Simulation summary

Task: estimate the r²SCAN+U shifted to the HSE06 gap result for RbTlCoO3 [P-1].
Answer: calculated absorption edge offset above E<sub>g</sub> 0.29 eV, photon energy at which the direct absorption coefficient reaches 10 μm⁻¹ 3.28 eV, 589 nm absorption coefficient due to k-conserving transitions 2.2 per μm and ideal solar conversion efficiency of a 0.5 micron thick PV cell without phonon-assisted absorption 23.6 %

Q: What does r²SCAN give for the cobalt indium titanium sulfide CoInTiS<sub>3</sub> [P2<sub>1</sub>/m, no. 11]?
A: The principal EFG component V<sub>zz</sub> at the Co site is 1.76 ×10²¹ V/m², the η<sub>Q</sub>(Co) is 0.85, the magnitude of e²qQ/h at the Co site is 17.9 MHz, the Co NQR frequency ν<sub>NQR</sub> (highest line) is 3.55 MHz, the principal EFG component V<sub>zz</sub> at the In site is 6.66 ×10²¹ V/m² and the η<sub>Q</sub>(In) is 0.96.

Q: What does r²SCAN give for intermetallic YFe<sub>4</sub>Ni<sub>8</sub> [I4/mmm, no. 139]?
A: The average Bader charge of Y is 1.76 e, the average Bader charge of Fe is 0.17 e and the average Bader charge of Ni is -0.30 e.

Q: What does HSE give for the barium cerium bromide BaCeBr<sub>6</sub> [Cc, no. 9]?
A: The calculated smallest direct band-gap energy E<sub>g</sub>,dir is 2.44 eV and the bandgap calculated with spin–orbit coupling (SOC) is 2.35 eV.

Task: estimate the r²SCAN result for the europium hydride EuH<sub>2</sub> [P6<sub>3</sub>/mmc, no. 194].
Answer: (ρλ)_max (worst transport axis) 200 ×10⁻¹⁶ Ω m² and spin polarization P of the electric current 100 %

Task: estimate the r²SCAN result for the rhodium zinc germanide Rh<sub>3</sub>Zn<sub>2</sub>Ge [Cmmm, no. 65].
Answer: nearest-neighbour Rh–Ge distance 2.51 Å and nearest-neighbour Rh–Zn distance 2.58 Å

Q: What does r²SCAN give for Y<sub>4</sub>N<sub>3</sub>F [Cmmm, no. 65]?
A: The perceptual lightness L* is 66, the CIE a* is 17, the b* coordinate in CIELAB colour space is 44 and the C* is 47.

Task: estimate the r²SCAN+rVV10 result for the lanthanum yttrium antimonide LaY<sub>4</sub>Sb<sub>5</sub> [Immm, no. 71].
Answer: reflectance (λ = 450 nm) 38 %, reflectance (λ = 550 nm) 39 %, reflectance (λ = 633 nm) 39 % and reflectance (λ = 650 nm) 39 %

Task: estimate the r²SCAN+U shifted to the HSE06 gap result for the potassium uranium niobium oxide K<sub>4</sub>U<sub>3</sub>NbO<sub>12</sub> [Im-3m, no. 229].
Answer: zero-frequency electronic refractive index 2.06, high-frequency dielectric constant ε<sub>∞</sub> 4.25, refractive index at a wavelength of 589 nm 2.12, Abbe number V<sub>d</sub> 24, photon energy at which the direct absorption coefficient reaches 1 μm⁻¹ 4.74 eV and calculated absorption edge offset above E<sub>g</sub> 1.13 eV

Q: What does HSE give for the cesium strontium aluminum selenide CsSrAlSe<sub>3</sub> [Cmcm, no. 63]?
A: The calculated smallest direct band-gap energy E<sub>g</sub>,dir is 2.64 eV and the bandgap calculated with spin–orbit coupling (SOC) is 2.61 eV.

Q: What does r²SCAN+rVV10 give for Rb2Y2Te3S [P3m1]?
A: The m<sub>h</sub> (∥ ab) is 0.40 m₀.

Task: estimate the r²SCAN+rVV10 result for the rubidium plutonium bromide RbPu<sub>2</sub>Br<sub>7</sub> [Cmmm, no. 65].
Answer: mean atomic volume 37.8 Å³/atom

Q: What does r²SCAN give for intermetallic ScCuAu<sub>2</sub> [Pmmn, no. 59] (remark: metallic, and in good metals electrons carry most of the heat)?
A: The B/G is 3.49, the longitudinal sound velocity is 3.79 km/s, the transverse acoustic velocity is 1.72 km/s, the v<sub>m</sub> is 1.94 km/s, the Debye temperature θ<sub>D</sub> is 227 K and the glass limit of κ<sub>lat</sub> is 0.62 W m-1 K-1.

Q: What does r²SCAN+U give for the barium dysprosium iron oxide BaDyFe<sub>4</sub>O<sub>7</sub> [P2<sub>1</sub>, no. 4]?
A: The net magnetic moment excluding 4f moments is 1 μB per formula unit and the magnetisation excluding the 4f contribution is 0.064 T.

Q: What does HSE give for the lanthanum iron indium sulfide La<sub>3</sub>FeInS<sub>7</sub> [P6<sub>3</sub>, no. 173]?
A: The calculated energy band gap is 2.65 eV.

Task: estimate the r²SCAN+rVV10 shifted to the HSE06 gap result for NaBiGeS3 [P21/m].
Answer: calculated absorption edge offset above E<sub>g</sub> 0.29 eV, photon energy at which the direct absorption coefficient reaches 10 μm⁻¹ 2.06 eV, 589 nm absorption coefficient due to k-conserving transitions 11 per μm and ideal solar conversion efficiency of a 0.5 micron thick PV cell without phonon-assisted absorption 20.5 %